Relaxed structures from a DFT study of the aqueous cleavage of the Ge-O bond of Ge(OH)3-OGe(OH)3 (a cluster model of GeO2) by OH⁻; 6 further explicit waters

They can include metastable forms and fragments. Learned potentials proposed many of the starting structures.

The reactants' complex (2 Ge, 19 H and 14 O atoms, charge -1, singlet), relaxed in B3LYP-D4 in a continuum of water:
35
pbc="F F F"
O -0.125 -2.211 -2.204
Ge 0.87 -1.53 -0.916
O 0.353 -2.26 0.62
O 2.525 -1.964 -1.36
O 0.651 0.239 -0.899
Ge 1.144 1.534 0.268
O 0.48 3.031 -0.438
O 2.932 1.726 0.103
O 0.721 1.193 1.893
O -2.308 -1.536 1.051
O -2.727 -1.593 -1.597
O 4.225 -0.692 0.323
O -1.728 0.906 -2.26
O -1.967 1.041 1.927
O -2.27 2.702 -0.338
O 1.532 -1.132 2.719
H -1.09 -2.057 -2.044
H 0.823 -1.883 1.423
H 3.192 -1.53 -0.762
H -0.506 3.04 -0.388
H 3.184 2.085 -0.763
H -2.224 -0.597 1.36
H -1.378 -1.847 0.975
H -2.689 -1.585 -0.599
H -3.498 -2.125 -1.843
H 5.129 -0.603 -0.015
H 3.838 0.216 0.273
H -2.221 0.068 -2.121
H -0.848 0.715 -1.867
H -0.969 1.094 1.973
H -2.194 1.649 1.192
H -2.225 2.065 -1.101
H -2.923 3.376 -0.578
H 1.064 -1.335 3.542
H 1.227 -0.2 2.452

The products' complex (2 Ge, 19 H and 14 O atoms, charge -1, singlet), relaxed in B3LYP-D4 in a continuum of water:
35
pbc="F F F"
O -0.337 -3.168 -1.105
Ge 0.491 -1.756 -0.445
O -0.361 -1.285 1.053
O 2.137 -2.321 -0.1
O 0.491 -0.438 -1.633
Ge 0.843 2.3 0.692
O 1.704 3.69 1.443
O -0.817 2.901 0.345
O 0.453 1.129 1.996
O -3.1 -1.001 0.744
O -2.936 -2.443 -1.532
O 3.548 -0.015 0.259
O -1.995 -0.076 -2.763
O 1.695 1.615 -0.639
O -2.968 1.4 -0.612
O 2.835 0.165 2.891
H -1.295 -2.984 -1.284
H 3.211 0.057 1.983
H 2.747 -1.547 0.017
H 2.617 3.751 1.118
H -0.807 3.665 -0.254
H -0.082 -0.391 1.389
H -3.118 -0.101 0.333
H -3.132 -1.979 -0.672
H -3.65 -3.083 -1.671
H 4.415 0.175 -0.128
H 2.897 0.657 -0.129
H -2.414 -0.924 -2.506
H -1.075 -0.163 -2.417
H 0.948 0.403 -1.263
H -2.144 -1.138 0.941
H -2.636 0.957 -1.43
H -2.195 1.897 -0.263
H 1.292 0.789 2.41
H 2.739 -0.738 3.233

An intermediate (2 Ge, 19 H and 14 O atoms, charge -1, singlet), relaxed in B3LYP-D4 in a continuum of water:
35
pbc="F F F"
O -0.493 -2.508 -1.75
Ge 0.57 -1.706 -0.589
O 0.114 -2.266 1.044
O 2.196 -2.237 -1.05
O 0.375 0.046 -0.731
Ge 0.619 1.446 0.43
O 2.504 1.42 0.279
O 0.607 3.019 -0.486
O 0.916 1.117 2.209
O -2.324 -0.853 1.314
O -2.989 -1.478 -1.233
O 3.8 -0.857 0.651
O -1.653 0.608 -2.565
O -1.219 1.564 0.875
O -2.149 3.017 -1.427
O 2.002 -1.328 2.735
H -1.434 -2.223 -1.627
H 0.792 -1.988 1.721
H 2.881 -1.796 -0.483
H 2.754 1.72 -0.607
H -0.301 3.27 -0.737
H 0.062 1.145 2.667
H -1.524 -1.418 1.377
H -2.852 -1.265 -0.268
H -3.808 -1.994 -1.287
H 4.756 -0.726 0.574
H 3.371 0.042 0.515
H -2.292 -0.059 -2.236
H -0.868 0.445 -1.993
H -1.72 2.02 0.17
H -1.949 0.06 1.172
H -2.091 2.166 -1.934
H -3.065 3.321 -1.508
H 1.637 -0.413 2.644
H 2.776 -1.311 2.132
